Calculations on BaNiSi2O6 (I4/mmm) with r2SCAN+rVV10 yield a magnetic moment of 0.00 μ_B/atom.
Calculations on Sr2IrH5 (I4mm) with r2SCAN yield a ΔE_f of -0.70 eV atom⁻¹.
With r2SCAN, we obtain for LaMnCuGe2 (Cccm) a theoretical density of 7.08 g/cm³, an energy above the convex hull of competing phases of 24 meV/atom, an E_coh of 4.37 eV atom⁻¹ and a total DOS at the Fermi energy of 0.32 per eV per atom.
With HSE06, we obtain for CsLuMo2O8 (P-3m1) a theoretical min. direct gap of 5.73 eV and a theoretical density of 4.04 g/cm³.
With r2SCAN, we obtain for ScNiSn (Pnma) a theoretical density of 6.84 g/cm³, an E_coh of 4.63 eV atom⁻¹ and a total DOS at the Fermi energy of 0.44 per eV per atom.
Calculations on Zr3Ti3B2S4 (P-6m2) with r2SCAN yield a ΔE_f of -1.44 eV atom⁻¹.
Calculations on NdMg2Si2 (P4/mmm) with r2SCAN yield a volume of 20.9 Å3/atom.
Calculations on Rb3Au3Sb2 (R-3m) with r2SCAN+rVV10 yield a theoretical density of 7.02 g/cm³, an energy above the convex hull of competing phases of -35 meV/atom and an E_coh of 2.95 eV atom⁻¹.
With r2SCAN+U, we obtain for K2NiF5 (Cmmm) a magnetic moment of 0.00 μ_B/atom.
Calculations on Ra2AgO3 (Immm) with HSE06 yield a volume of 19.5 Å3/atom.
With PBE, we obtain for Ti4Rh (I4/mmm) a theoretical density of 6.01 g/cm³, an E_coh of 5.70 eV atom⁻¹ and a total DOS at the Fermi energy of 1.50 per eV per atom.
Calculations on Rb5Co2F12 (P-1) with r2SCAN+U yield a volume of 17.8 Å3/atom.